Computed values

DFT (r2SCAN) predicts that interstitial H at the (011) twin boundary in C54 TiSi2 (most stable site, one solute atom per 1.13 nm², with a the shortest axis and c the longest) has a d_min(H-Ti) at the H solute of 1.83 Å, a d_min(H-Si) at the H solute of 1.92 Å, a Bader charge of solute H of -0.53 e and a site volume of the H solute from Voronoi tessellation of 9.3 Å3.

DFT (r2SCAN) predicts that H at the coincidence interface of Al(111) with Ti-terminated TiN(111) (most stable site, one solute atom per 0.90 nm², matched at 13:12 surface cells, rotated by 16.1°, TiN strained by -1.7% and -1.7%) (remark: an idealized interface, with no sites tried inside the TiN) has a d_min(H-Ti) at the H solute of 1.82 Å, a d_min(H-Al) at the H solute of 1.89 Å, a Bader charge of solute H of -1.00 e and a site volume of the H solute from Voronoi tessellation of 10.4 Å3.